Simulation summary

1. clean Cu(111), reaction [C6H5S]* + Ru(tmm)(CO)3 → [C6H5S]Ru(tmm)(CO)2* + CO (Ru(tmm)(CO)3 = tricarbonyl(trimethylenemethane)ruthenium) at a full inhibitor layer of benzenethiol (bound by PhSH → C6H5S* + ½ H2; 5.4 per nm²), A = 1.48 nm², P = 10 Pa: transition-state theory on rev-vdW-DF2//r2SCAN+rVV10 (remark: not checked against measurements; from a constrained structure, not a true saddle; with estimated vibrations) log10 of the rate constant of the reaction from the adsorbed state in s⁻¹ (250 °C) -80.6
2. clean Ru(0001), reaction [C5H6O2]H* + CoCp2 → [C5H6O2]Co(C5H5)* + CpH (CoCp2 = bis(cyclopentadienyl)cobalt) at a full inhibitor layer of acetylacetone (enol) (bound by Hacac → C5H7O2* + ½ H2; 2.5 per nm²), less one molecule per cell,, 1.57 nm² supercell: rev-vdW-DF2//r2SCAN+rVV10 (remark: not checked against measurements; a structure isn't fully relaxed; from a constrained structure, not a true saddle) transition-state energy (relative to the separated reactants) 1.78 eV, activation barrier (from the adsorbed state) 2.88 eV